Simulation summary

Compound; Case; Theory; Remark; Initial-state chemical shift of the O 1s binding energy from its mean in the defect-free film [eV]; Initial-state O 1s core-level shift (CLS) from the same atom's binding energy in the pristine structure [eV]
amorphous InGaZnO4 (cooled at 3 K/ps); "O atom (bonded to 1 In, 1 Ga and 2 Zn; to 1 Ga and 2 Zn without the defect; 3.00 Å from the defect) at an O vacancy (charge 0; the missing O was bonded to 2 Ga and 2 Zn; nearest metals Ga at 1.5 Å, Zn at 1.8 Å, Zn at 1.9 Å, Ga at 2.4 Å and Zn at 3.5 Å)"; r²SCAN; "not checked against measurements; a learned potential made the glass; with the core hole its sign may differ"; -0.22; 0.13